B3LYP run on tetragonal KNaCd2Bi2 [P4mm] finished: theoretical direct band gap = 0.292 eV
B3LYP+SOC run on cubic ZrMnCoGe [F-43m] finished: theoretical direct band gap = 1.765 eV